{"formula": "orthorhombic CuMg2InS4", "sg": "No. 31", "xc": "r²SCAN+rVV10", "pressure dependence of the mean index of refraction d⟨n⟩/dP [10⁻³ per GPa]": -0.25, "highest photoelastic stress coefficient [per TPa]": 26.14, "highest AO figure of merit for longitudinal acoustic waves [10⁻¹⁵ s³/kg]": 7.90, "largest Brillouin scattering figure of merit n⁷p²/ρv [10⁻⁹ m² s/kg]": 86.1}
{"formula": "tetragonal Mg3ZnO4", "sg": "No. 139", "xc": "r²SCAN+rVV10", "pressure dependence of the mean index of refraction d⟨n⟩/dP [10⁻³ per GPa]": -1.90, "highest photoelastic stress coefficient [per TPa]": 2.50, "highest AO figure of merit for longitudinal acoustic waves [10⁻¹⁵ s³/kg]": 0.79, "largest Brillouin scattering figure of merit n⁷p²/ρv [10⁻⁹ m² s/kg]": 10.4}